Calculated properties

We ran HSE06 on intermetallic MgScGa (space group P6_3/mmc) and found that its V/N is 19.3 Å3/atom.
When BSi2P (space group I-42d) (12 GPa) is calculated with PET-OMAD-S (machine-learned potential), the V/N is 13.8 Å3/atom.